First-principles data

Q: What does r²SCAN-D4/SMD//B3LYP-D4 give for the SiF3-C6H5 cluster (modelling a low-k film, as deposited or after a plasma) undergoing Si-C bond cleavage by OH⁻ in water (explicit solvation by 3 further H2O, 1 mol dm⁻³ etchant, by an associative mechanism) (remark: this method missed its lab check; no saddle was found, so a constrained structure stands in for it)?
A: The ΔG_TS1 referenced to the separate reactants (Si–O bond making and H transfer, T = 25 °C) is 29.1 kJ mol⁻¹.

Task: estimate the LC-ωPBE-D3(BJ)/SMD//B3LYP-D4 result for the aqueous cleavage of the Ge-O bond of GeH2(GeH3)-OH (a cluster model of germanium) by acid hydrolysis with H3O⁺ (explicit solvation by 3 further H2O, 1 mol dm⁻³ etchant, by an associative mechanism) (remark: this method missed its lab check; no saddle was found, so a constrained structure stands in for it).
Answer: activation free energy from the separated reactants to the first transition state (Ge–O bond formation) at 25 °C 29.6 kJ mol⁻¹ and Gibbs energy of the Ge–O cleavage transition state (TS2) at 25 °C measured from the reactants at infinite separation 26.9 kJ mol⁻¹